Calculated properties

Si(110) surface with all other sites capped by H, band of the bend of SiH bonded to three Si (the lower in wavenumber of 2 such; 2 modes per cell) at the reacting site after the step Ge2H6(g) → GeH3* + GeH3* (at two bonded surface atoms (bare Ge and bare Ge)), 1.3 nm² per periodic cell | rev-vdW-DF2 (remark: not checked against measurements; the product may have lower forms) | per-cell infrared absorption intensity for light polarized normal to the surface: 0.9 km/mol
low-cristobalite SiO₂(101) (single-silanol coverage: 4.9 nm⁻²), band of the bend of OH bonded to Si (mixed with the Si-O stretch of OH bonded to Si; motion of the slab's own bonds; 4 modes per cell) at the reacting site before the step O-H* + MoOCl4 → O-MoOCl3* + HCl, 1.6 nm² per periodic cell | PBEsol (remark: not checked against measurements; rough, from few k-points) | IR band intensity per simulation cell (sum over both field directions parallel to the surface): 410 km/mol